clean Mo(110) surface, reaction Hf(MeCp)2Me2 → HfC12H13* + H* + CH3* + CH3* (in which further bonds part too; Hf(MeCp)2Me2 = dimethylbis(methylcyclopentadienyl)hafnium), slab cell with a surface area of 1.12 nm²; r²SCAN+rVV10 (remark: this method missed its lab check on barriers; a higher saddle may lie on the way; crowded by its periodic images; other bonds change too); TS energy relative to separated reactants: -2.49 eV; largest Ea from a path minimum: 0.25 eV